Calculations on ZrHf$_2$Se$_4$Te$_2$ (C2/m) with PBE+D3(BJ) yield a density of states within about 0.2 eV of the Fermi level of 0.172 states/eV per atom. With PBEsol, we obtain for Co$_6$NbTa (Fm-3m) (remark: doubtful: the average over energy may be far from the value at the Fermi level itself, and can even change the other way) a density of states within about 0.2 eV of the Fermi level of 0.926 states/eV per atom. With rev-vdW-DF2, we obtain for Re2SSeTe2 (P3m1) (on the lattice of W2SSeTe2) a density of states within about 0.2 eV of the Fermi level of 0.931 states/eV per atom and a largest spin moment on one atom of 0.004 μB. Calculations on face-centered cubic K with PBEsol yield a density of states within about 0.2 eV of the Fermi level of 0.646 states/eV per atom, a mean Fermi velocity of 9.000 10⁵ m/s, a Drude plasma energy (mean over directions) of 4.789 eV and a resistivity times mean free path, ρλ (mean over directions) of 19.69 10⁻¹⁶ Ω m². Measurements on K (Im-3m) find a plasma energy of 3.9 eV. Calculations on B2 RuSc with PBE yield a density of states within about 0.2 eV of the Fermi level of 0.934 states/eV per atom and a mean Fermi velocity of 5.160 10⁵ m/s. Calculations on MoNb (Cmmm) ((100) plane strained biaxially by +3%, remaining dimensions unchanged) with TPSS yield a density of states within about 0.2 eV of the Fermi level of 0.741 states/eV per atom and a mean Fermi velocity of 6.594 10⁵ m/s. Calculations on Pt$_3$Ta (Pmmn) (under biaxial strain of -3% in the (001) plane) with revTPSS yield a density of states within about 0.2 eV of the Fermi level of 0.560 states/eV per atom. With r²SCAN+rVV10, we obtain for SnNiAg$_2$ (Fm-3m) (at 3 GPa) a density of states within about 0.2 eV of the Fermi level of 0.455 states/eV per atom and a mean Fermi velocity of 7.232 10⁵ m/s. With WC, we obtain for CdHf (P4/nmm) (fixed TiCd cell) a density of states within about 0.2 eV of the Fermi level of 0.479 states/eV per atom and a mean Fermi velocity of 5.299 10⁵ m/s. With PBEsol, we obtain for Cr3Ge (Pm-3n) (-2% biaxial strain in the (001) plane) a density of states within about 0.2 eV of the Fermi level of 0.757 states/eV per atom. With AM05, we obtain for Ir$_3$LaGe$_2$ (P6/mmm) (uniaxial [1-100] strain of +3%, laterally clamped) a density of states within about 0.2 eV of the Fermi level of 0.331 states/eV per atom, an energy relative to the unstrained cell of 15.18 meV/atom and a uniaxial stress, positive in tension of 9.002 GPa. With PBE, we obtain for Cu6InSn (P4/mmm) (-1% biaxial strain in the (001) plane) a density of states within about 0.2 eV of the Fermi level of 0.299 states/eV per atom and a mean in-plane stress, positive in tension of -1.527 GPa. With r2SCAN, we obtain for PtW$_2$Se$_2$Te$_4$ (P3m1) a density of states within about 0.2 eV of the Fermi level of 0.392 states/eV per atom. Calculations on Al$_5$CuPt$_2$IrCo (Pm) with revTPSS yield a density of states within about 0.2 eV of the Fermi level of 0.306 states/eV per atom, a spin polarisation near the Fermi level of -2.13 % and a largest spin moment on one atom of 0.628 μB. Calculations on SnRuS$_4$ (Cmmm) with LAK yield a density of states within about 0.2 eV of the Fermi level of 0.467 states/eV per atom. With PBE, we obtain for WZr (Cmmm) (fixed ZrTa cell) a density of states within about 0.2 eV of the Fermi level of 1.351 states/eV per atom and a mean Fermi velocity of 4.680 10⁵ m/s.